DFT results

## Nb10SnPb in C2/m, #12
WC results
remark: doubtful: it includes the strain energy of another functional's geometry
E_mix (ref. Nb5Sn and Nb5Pb, both Cmmm): 0.598 meV per atom